Calculations on YNiSiN (P4/nmm) with LDA yield a density of states within about 0.2 eV of the Fermi level of 0.350 states/eV per atom.
With LDA, we obtain for SrCaMgAsSb (Cmc2$_{1}$) a lowest optical phonon at the zone centre (negative if imaginary) of 57.60 cm⁻¹.
Calculations on scheelite-type SrMoO$_{4}$ (I4$_{1}$/a) (ε$_{biax}$ = +1.5% in the (001) plane) with sX-LDA yield a calculated smallest direct gap of 5.031 eV.
With PBEsol, we obtain for NiCu2Si (I-4m2) a density of states within about 0.2 eV of the Fermi level of 0.436 states/eV per atom, a mean Fermi velocity of 6.561 10⁵ m/s, a shear modulus (Hill average) of 56.77 GPa, a Young's modulus (Hill average) of 155.2 GPa, an elastic constant C11 of 236.2 GPa and an elastic constant C12 of 160.7 GPa.